DFT results

* monoclinic ZnMg3Si2O8 (Cm), +3% uniaxial strain along [001]: HSE06 (remark: without LO-TO splitting) highest phonon wavenumber at q = 0 (without LO–TO splitting) 855 cm^-1
* cubic Zn2LiRu (Fm-3m): r2SCAN+SOC V/N 13.2 Å³ per atom
* rhombohedral Zn3Be2Se4Te (R3m): HSE06 calculated minimum vertical band gap 2.535 eV
* tetragonal BiBa4Te2Br (I4/mmm), on the lattice of Sr4BiTe2Br: PBEsol frequency of the lowest Γ-point optical mode (negative values denote imaginary frequencies) 33.88 cm^-1
* monoclinic NiRhHg3Mg (C2/m): r2SCAN shortest Ni–neighbor distance in the first coordination shell 2.631 Å, maximum first-shell bond length around nickel 2.908 Å
* Ag2BrI (P42cm): HSE06+D3(BJ) (remark: doubtful: it relaxed to a cell whose proportions differ from the given one's by over 8%) V/N 30.5 Å³ per atom
* monoclinic SnS2 (P21/c): r2SCAN+D3(BJ) V/N 27.5 Å³ per atom
* trigonal Cd2MgSSe2 (P3m1): r2SCAN ΔHf -0.94 eV atom⁻¹